First-principles data

crystal & theory & result \\
\hline
CH$_3$C(CH$_2$)O adsorbed on the Mo(110) surface & rev-vdW-DF2 & smallest bond length between C of the adsorbate and Mo of the surface 2.30 angstrom; smallest bond length between H of the adsorbate and Mo of the surface 2.12 angstrom; smallest bond length between O of the adsorbate and Mo of the surface 2.13 angstrom; longest C-H bond length in the adsorbate 1.14 angstrom; d$_{max}$(C-C) within the adsorbate 1.51 angstrom; length of the C–O bond in the adsorbed state 1.39 angstrom \\
CH$_2$CCH(ads) on β-Mo$_2$N(001) (Mo/N-term.) & rev-vdW-DF2 & smallest bond length between C of the adsorbate and Mo of the surface 2.10 angstrom; longest C-H bond length in the adsorbate 1.11 angstrom; intramolecular C–C bond length of the adsorbed species 1.43 angstrom \\